DFT results

[r2SCAN+rVV10] amorphous ZnSnO3 network, reaction Sn-O + H2 → Sn-H + H-O of one molecule with one Sn-O bond, one site selected for a low-lying product, d(Sn–O) = 1.96 Å, attacked Sn with 5 O neighbors, leaving O with 1 Sn and 2 Zn, ∠ at O = 110° and 112° from this bond (remark: a learned potential made the glass): ΔE_ZPE (free gas + empty glass → pre-reactive complex) = 0.17 eV
[r2SCAN+rVV10] organosilica glass (SiCOH) with equimolar CH3 and Si (model composition Si22C22O33H66), reaction Si-CH3 + H2S → Si-SH + CH4 of one molecule with one Si-CH3 bond, representative Si–C bond (1.84 Å), attacked Si bonded to O at 1.62, 1.63 and 1.63 Å and to C at 1.84 Å, leaving C with 3 H and 1 Si at 111°, 111° and 111° to the bond (remark: the glass is a bond-switching model): ΔE_ZPE (free gas + empty glass → pre-reactive complex) = 0.06 eV, ZPE of the transition state minus that of the free gas and the empty glass = 0.02 eV, vibrational zero-point term in the reaction energy (starting from the free molecule and the gas-free glass, ending with the by-product as free gas) = 0.07 eV
[r2SCAN+rVV10] amorphous SiOCN (hydrogen content 11 at.%, cell composition Si40O40N18C10H14), reaction Si-O + HBr → Si-Br + H-O of one molecule with one Si-O bond, scission of a representative 1.64 Å bond, with 2 O and 2 C around the attacked silicon and 2 Si subtending 120° at the leaving oxygen (remark: the glass is a bond-switching model): ΔE_ZPE (free gas + empty glass → pre-reactive complex) = 0.07 eV, zero-point contribution to the energy of reaction (referenced to the isolated molecule and pristine glass) = 0.16 eV
[r2SCAN+rVV10] amorphous GeS2 network, reaction Ge-S + HBr → Ge-Br + H-S of one molecule with one Ge-S bond, a single typical 2.21 Å bond between the attacked Ge (bound to 4 S) and the leaving S (bound to 2 Ge, bond angle 98°) (remark: a learned potential made the glass): ΔE_ZPE (free gas + empty glass → pre-reactive complex) = 0.04 eV